Computed values

formula & space group & case & functional & calculated band gap [eV] \\
\hline
rhombohedral lutetium aluminum oxide LuAlO$_{3}$ & R32 & - & HSE06@PBE & 6.4 \\
FePt2Ni & P4/mmm & +3% biaxial strain in the (110) plane & r2SCAN meta-GGA & 0.0 \\